Q: What does PBEsol give for HfO2:Sc (Pca2₁, 6.25% cation-site substitution, 1.56% of O sites vacant for charge balance) ((001) film at -1% biaxial strain, one quasi-random Hf30Sc2O63 cell, uniform polarization reversal with the polar and spacer layers swapping roles) (remark: not checked against measurements)?
A: The activation barrier for ferroelectric switching is 67.1 meV per formula unit, the energy difference between the reversed and initial states at fixed dopant positions is 15.3 meV per formula unit and the half the switched polarization along c is 53.3 μC/cm2.

Task: estimate the HSE06 on r2SCAN+rVV10 geometries result for polar orthorhombic (Pca21) Hf0.5Zr0.5O2 with Sc on 6.25% of the cation sites and W on 3.12% of the cation sites (stress-free, one quasi-random Zr15Hf14Sc2WO64 cell, uniform polarization reversal with oxygen crossing the cation planes, through Pbcm) (remark: not checked against measurements).
Answer: activation barrier for ferroelectric switching 180.1 meV per formula unit

Task: estimate the r2SCAN+rVV10 result for AlN (wurtzite), Ca content 16.7% and Hf content 16.7% of cation sites ((0001) film at +2% biaxial strain, one quasi-random Al32Ca8Hf8N48 cell, lowest unconstrained path found for polarization reversal in 48 formula units) (remark: not checked against measurements).
Answer: activation barrier for ferroelectric switching 41.1 meV per formula unit

Q: What does HSE06 on r2SCAN+rVV10 geometries give for the noncentrosymmetric orthorhombic Pca2₁ polymorph of Hf0.5Zr0.5O2 ((101) film at -1% biaxial strain, one quasi-random Hf16Zr16O64 cell, uniform polarization reversal with oxygen crossing the cation planes, through Pbcm) (remark: not checked against measurements)?
A: The activation barrier for ferroelectric switching is 171.5 meV per formula unit.

Q: What does r2SCAN give for Al0.67Sc0.33N (wurtzite), Mg content 4.17% and Ti content 4.17% of cation sites (stress-free, one quasi-random Al28Sc16Ti2Mg2N48 cell, uniform polarization reversal through the layered hexagonal structure) (remark: not checked against measurements)?
A: The activation barrier for ferroelectric switching is 61.9 meV per formula unit, the energy difference between the reversed and initial states at fixed dopant positions is 7.0 meV per formula unit and the half the switched polarization along c is 108.1 μC/cm2.

Task: estimate the PBEsol result for polar orthorhombic (Pca21) Hf0.5Zr0.5O2 with La on 6.25% of the cation sites and W on 3.12% of the cation sites (stress-free, one quasi-random Zr15Hf14La2WO64 cell, lowest unconstrained path found for polarization reversal in 32 formula units) (remark: not checked against measurements).
Answer: activation barrier for ferroelectric switching 22.5 meV per formula unit

Task: estimate the r2SCAN+rVV10 result for the polar Pca2₁ phase of Hf0.5Zr0.5O2 with 12.5 cat.% Ti ((001) film at -2% biaxial strain, one quasi-random Hf14Zr14Ti4O64 cell, uniform polarization reversal through the tetragonal structure) (remark: not checked against measurements).
Answer: activation barrier for ferroelectric switching 74.6 meV per formula unit, energy difference between the reversed and initial states at fixed dopant positions 2.8 meV per formula unit and half the switched polarization along c 62.7 μC/cm2

Q: What does LDA give for HfO2:Y (Pca2₁, 6.25% cation-site substitution, 1.56% of O sites vacant for charge balance) ((111) film at +2% biaxial strain, one quasi-random Hf30Y2O63 cell, uniform polarization reversal with oxygen crossing the cation planes, through Pbcm) (remark: not checked against measurements)?
A: The activation barrier for ferroelectric switching is 174.8 meV per formula unit, the energy difference between the reversed and initial states at fixed dopant positions is -3.1 meV per formula unit and the half the switched polarization along c is 69.9 μC/cm2.